Computed values

An O atom (bonded to 2 In and 2 Ga at 1.88 to 2.38 Å) in amorphous form of InGaZnO4 (quenched structure 6, no defects) was studied in r2SCAN (remark: such values missed their lab check; a learned potential made the glass), where its NQCC C_Q for ¹⁷O equals -3.30 MHz and its asymmetry parameter of the nuclear quadrupole interaction equals 0.62.